Computed values

1. Rn (Fm-3m): HSE06+BSE optical transition energy (median) 7.505 eV
2. Cr4ZrSe8 (P-3m1), +2.25% biaxial strain in the (0001) plane: HSE largest on-site spin moment 3.101 μB
3. OsAsP (P2/m): WC theoretical bandgap energy 0.60 eV
4. α-Ga4GeO8, +3% uniaxial strain along [010]: GFN1-xTB (tight binding) energy relative to the unstrained structure 5.049 meV/atom, uniaxial normal stress (compression negative) 4.595 GPa